Formula & Space group & Functional & Result \\
\hline
Ta3Al3C & Fd-3m & r2SCAN meta-GGA & computed E$_g$^SOC 0.00 eV \\
La$_5$Gd$_3$O$_{12}$ & P1 & r2SCAN meta-GGA & single-crystal elastic constant C24 -0.1 GPa; single-crystal elastic constant C25 0.3 GPa; single-crystal elastic constant C26 -8.4 GPa; single-crystal elastic constant C34 1.2 GPa; single-crystal elastic constant C35 1.1 GPa; single-crystal elastic constant C36 8.3 GPa \\
Bi$_4$SnS$_7$ & P2$_1$/m & r²SCAN+rVV10 & nearest-neighbour Bi–S distance 2.53 Å; nearest-neighbour Sn–S distance 2.71 Å \\
RbHg$_2$TiBr$_8$ & P$\bar{1}$ & r²SCAN+U+rVV10 & average net Bader charge per Rb atom 0.87 e; average net Bader charge per Hg atom 0.73 e; average net Bader charge per Ti atom 1.80 e; average net Bader charge per Br atom -0.52 e \\
Sn$_2$SeS$_3$ & Cm & r²SCAN+rVV10 & volume per atom 24 Å^3/atom \\
BaCdAsF & P4/nmm & r²SCAN shifted to the HSE06 gap & ordinary refractive index at 589 nm 3.33; index of refraction for c-polarized light (589 nm) 2.89 \\
GaVO$_3$ & P2$_1$/m & r²SCAN+U & O 2p PDOS per atom integrated over occupied states 5.0; centre of gravity of the occupied O 2p states with respect to the top of the valence band -4.05 eV \\
ScZr$_2$Ni$_3$ & P4/mmm & r2SCAN meta-GGA & E$_f$ -0.4 eV atom⁻¹ \\